CoCl2·6H2O (C2/m): calculated and measured properties

Density. Experiment gives 1.924 g/cm³. Calculations give 2.04 g/cm³ with r2SCAN+U+rVV10.

Formation energy. In the lab it is -2130 kJ/mol for CoCl2(H2O)6, or -1.051 eV/atom (formation enthalpy, 298.15 K), -505.6 kcal/mol for CoCl2(H2O)6, or -1.044 eV/atom (formation enthalpy, 298.15 K), -2129.2 kJ/mol for CoCl2(H2O)6, or -1.0508 eV/atom (formation enthalpy, monoclinic, 298 K) and -2130 kJ/mol for CoCl2(H2O)6, or -1.05 eV/atom (formation enthalpy, single crystal). Calculations give -1.102 eV/atom with r2SCAN+U+rVV10.

Néel temperature. Measurements give 2.29 K (calorimetry) and 2.25 K. Calculations give 3.5 K with r2SCAN+U+rVV10.

Curie-Weiss temperature. Measurements give -20 K and -2 K. Calculations give -5.9 K with r2SCAN+U+rVV10.